First-principles data

1. a free-standing (101) film of 4 cation layers cut from polar orthorhombic (Pca21) Hf0.5Zr0.5O2, polar axis c, Hf and Zr in alternate planes, 1×2 cell, with 1 × (O²⁻ added on the positive face and O²⁻ taken off on the negative face) per 74 Å² cell: r2SCAN+rVV10 (remark: not checked against measurements; it may have no barrier to the lower form; only metastable) longitudinal surface stress along the 5.04 Å edge of the surface cell (negative if compressive) -0.58 N/m, surface stress component perpendicular to the 5.04 Å axis (positive in tension) 5.61 N/m, shear surface stress along the 5.04 Å cell edge (absolute value) 0.97 N/m